DFT results

| formula | space group | functional | calculated band gap [eV] |
|---|---|---|---|
| monoclinic NiCs₂As₂ | C2/m | hybrid DFT (HSE06) | 1.78 |